[DD-RSH-CAM] diarsenic triselenide (As₂Se₃) [C2/m], Li at an interstitial site: shortest Li–Se bond length, q = +1 = 2.67 Å